rev-vdW-DF2 run on amorphous SiO2 surface model (OH coverage = 4.1 nm⁻²), band of the antisymmetric Si-C stretch of CH3 bonded to Si (mixed with the rock of CH3 bonded to Si; skeletal bend at Si bonded to two C, N and O; one mode per cell) at the reacting site after the step O-H* + SiMe3(NC4H8) → O-SiMe2(NC4H8)* + CH4, simulation cell of 1.5 nm² (remark: one small patch, and a learned potential made the glass; the product may have lower forms) finished: mean length of the stretching bonds = 1.862 Å
r²SCAN+rVV10 run on hydroxylated α-Al2O3(0001), with 15.3 bridging OH per nm², band of the O-H stretch of hydrogen-bonded OH bonded to two Al and Ru (the lower in wavenumber of 2 such; one mode per cell) at the reacting site after the step O-H* + RuCp2 → O-Ru(C5H5)* + CpH, 1.4 nm² cell (remark: the product may have lower forms) finished: mean length of the stretching bonds = 0.978 Å, Cartesian force constant between the bond's two atoms (along the bond) = 41.9 eV/Å², hydrogen-bond length from H to O = 2.04 Å
GGA-PBEsol run on hydroxylated monoclinic HfO2(-111), with 2.3 terminal OH and 2.3 bridging OH per nm², band of the C-H stretch of CH bonded to two C and Hf (10 modes per cell) at the reacting site after the step O-H* + HfCp2Cl2 → O-Hf(C5H5)2Cl* + HCl, 1.3 nm² cell (remark: the product may have lower forms) finished: mean length of the stretching bonds = 1.092 Å
rev-vdW-DF2 run on clean (110) surface of tungsten, band of the antisymmetric W-C stretch of C bonded to O and three W (mixed with the skeletal bend at C bonded to O and three W; the lower in wavenumber of 2 such; one mode per cell) at the reacting site after the step Mo(CO)6 → Mo(CO)5* + CO*, simulation cell of 1.1 nm² (remark: the product may have lower forms) finished: mean length of the stretching bonds = 2.348 Å